According to ωB97M-V without VV10//ωB97X-D3(BJ), gaseous LuCl2 (name: lutetium dichloride) has a dipole moment of 2.52 D.

At the PW6B95-D3(BJ)//ωB97X-D3(BJ) level, the gas-phase ligand exchange NiCp2 + AlH3 → NiHCp + AlH2Cp (remark: not checked against measurements) shows a transition-state enthalpy at 298 K (relative to the separated reactants, triplet path, step 1 of 2) of -5.9 kJ/mol.

At the r²SCAN+rVV10 level, the ligand transfer F* + Al(CH3)3 → CH3* + AlF(CH3)2, which hands CH3 to the added Hf atom (originally bonded to 6 F) on HfF4(100) with one added HfF4 unit (1.52 nm² supercell) shows a length of the new C-Hf bond in the product of 2.16 Å.

According to rev-vdW-DF2, W(CH3) adsorbed on W(110) has a net Bader charge on the adsorbate of -0.05 e, a work function change on adsorption (one adsorbate per 1.14 nm²) of -0.12 eV and a highest harmonic wavenumber of the adsorbate of 2983 cm-1.

At the LAK on r²SCAN geometries level, a Zn atom (bonded to 3 O; 3.68 Å from the defect) at an O vacancy holding two H (charge 0; as two H on metals; the missing O was bonded to 2 In, 1 Ga and 1 Zn; nearest metals Zn at 2.0 Å, Ga at 2.4 Å, In at 2.5 Å, In at 2.5 Å and Ga at 3.3 Å) in low-density amorphous InGaZnO4 (4.75 g/cm³) (remark: such values missed their lab check; a learned potential made the glass) shows a quadrupole coupling C_Q of ⁶⁷Zn of -48.7 MHz.

At the harmonic transition-state theory on RPBE//rev-vdW-DF2 level, the elementary step CHCHCHCCH* → CHCHCHC* + CH* on CoSi(100) with mixed Co/Si termination shows a log10 of the forward rate constant in s⁻¹ (200 °C) of 1.3, a log10 of the forward rate constant in s⁻¹ (300 °C) of 3.4, a log10 of the forward rate constant in s⁻¹ (400 °C) of 5.0 and a log10 of the backward rate constant in s⁻¹ (300 °C, per site at unit coverages) of 3.0.

According to HSE06, N migration by the vacancy mechanism in cubic Y2O3 in Ia-3 (path: the lowest for long-range travel, on O's site, paired with a vacancy of O, charge +1) (remark: a rival form or path lies close; not checked against measurements) has a lowest principal value of the saddle's elastic dipole less the ground state's orientation average (positive if it expands the crystal) of -0.2 eV, a middle principal value of the saddle's elastic dipole less the ground state's orientation average (positive if it expands the crystal) of 4.6 eV and a highest principal value of the saddle's elastic dipole less the ground state's orientation average (positive if it expands the crystal) of 9.1 eV.

At the CCSD(T)//ωB97X-D3(BJ) level, the gas-phase dissociative electron attachment e⁻ + AlMeI → AlMe + I⁻ (remark: not checked against measurements) shows a thermochemical threshold energy at 0 K of -0.88 eV.

At the HSE06 at r²SCAN's lattice level, a vacancy of Ga next to interstitial H in beta-Ga2O3 in C2/m (charge -2, at a 4-fold site of Ga, 4-fold site of Ga and a 4-fold site of Ga, C1 symmetry) shows a bond length H-O (at the defect) of 0.968 Å and a distance H···O (to the nearest acceptor that the defect's H faces) of 2.09 Å.

According to r²SCAN+rVV10, MoO2Cl2 adsorbed on a full inhibitor layer of aniline (bound by aniline → C6H6N* + ½ H2; 4.5 per nm²), less one molecule per cell, on clean TiN(100) (surface cell area 1.78 nm²) (remark: not checked against measurements) has a molecular adsorption energy (negative if bound) of -3.96 eV.

According to r²SCAN ΔSCF on r²SCAN+rVV10 geometries, a surface Mo atom (bonded to 10 Mo, and to O of the adsorbate; level with the adsorbate-free surface's top heavy atom; one of 2 alike) beside reacted MeOH (split into CH3O (on Mo) and H (on Mo)) on pristine Mo(110) (adsorption density 0.89 nm⁻²) (remark: other products may be lower) has a core-level Mo 3d5/2 binding energy (from the Fermi level, calibrated to one measured line) of 227.82 eV, a core-level Mo 3d5/2 binding-energy shift (relative to the substrate's own line) of -0.08 eV, an initial-state part of the Mo 3d5/2 shift (relative to the substrate's own line) of 0.03 eV and a final-state (screening) part of the Mo 3d5/2 shift (relative to the substrate's own line) of -0.11 eV.

According to HSE06 on r²SCAN geometries, an H atom (of a hydroxyl; nearest O at 0.990 and 1.75 Å; its O has In at 2.11 Å (which has 5 O), In at 2.15 Å (5 O)) at interstitial H (charge +1; as a hydroxyl; nearest metals In at 2.6 Å, In at 2.6 Å, In at 2.7 Å, In at 3.2 Å and In at 3.5 Å) in amorphous In-Ga-Zn-O (In:Ga:Zn = 4:1:1) (remark: such values missed their lab check, which had only other elements; a learned potential made the glass; the structure isn't a minimum in HSE06) has a quadrupole coupling C_Q of ²H of 0.217 MHz and a field-gradient asymmetry η of 0.04.

At the scalar-relativistic CCSD(T) level, an isolated system of one neutral calcium atom and one neutral ruthenium atom (lowest-lying state found, measured from the free-atom dissociation limit) (remark: not checked against measurements) shows an interaction energy (0.3 Å apart) of 6153.7 eV, an interaction energy (0.35 Å apart) of 4188.2 eV, an interaction energy (0.4 Å apart) of 2908.1 eV, an interaction energy (0.45 Å apart) of 2089.8 eV, an interaction energy (0.5 Å apart) of 1541.0 eV and an interaction energy (0.6 Å apart) of 886.8 eV.

At the RPBE level, a regular Ga-O bond near the interface of amorphous HfO2 on amorphous InGa3Zn2O8 (1.6 Å into the amorphous InGa3Zn2O8 from interface 2, total charge 0, reaction: among the atoms of Ga-O + H2, a step that breaks Ga-O, In-O, In-O, Hf-O, Hf-H and H-H and forms In-H, O-Hf and O-H) (remark: one path at one site in one model; a more direct path may be much lower; the reactants have a lower arrangement; not checked against measurements) shows a forward barrier of 1.31 eV.

At the PBE0-D3(BJ) level, gaseous Ge(iPr)4 shows a Ge-C distance (centre to ligand) of 1.982 Å, an intrinsic atomic orbital charge on the central Ge of 0.88 e and a Bader charge on the central Ge of 1.51 e.

At the r²SCAN+rVV10 level, polar orthorhombic (Pca21) Hf0.5Zr0.5O2 with Pb on 3.12% of the cation sites and compensating vacancies on 1.56% of the O sites (stress-free, one quasi-random Zr16Hf15PbO63 cell, uniform polarization reversal with oxygen crossing the cation planes, through Pbcm) (remark: not checked against measurements) shows a switching barrier of 140.9 meV per formula unit, an energy of the reversed state relative to the start, with the dopants left in place of 1.1 meV per formula unit and a spontaneous polarization (half the charge switched along c) of 65.4 μC/cm².